With rev-vdW-DF2, we obtain for the reaction Mo(C6H6)* → Mo* + C6H6* on Mo/Si-terminated tetragonal MoSi2(110) (remark: this method puts whole depositions too far uphill) a reaction energy (each species adsorbed separately) of 1.71 eV.

With LAK on r²SCAN geometries, we obtain for an O atom (bonded to 4 In at 2.11 to 2.37 Å) in indium gallium oxide (amorphous, 1 In per 1 Ga) (defect-free, melt-quenched sample 6) (remark: such values missed their lab check; a learned potential made the glass) a quadrupole coupling C_Q of ¹⁷O of -1.99 MHz.